Simulation summary

| crystal | method | remark | ΔEr (each adsorbed species calculated separately) [eV] |
|---|---|---|---|
| SiF3N(CH3)2(a) → N(CH3)2(a) + SiF3(a), CoSi(100), Co/Si termination | optB88-vdW//rev-vdW-DF2 | not checked against measurements | -0.62 |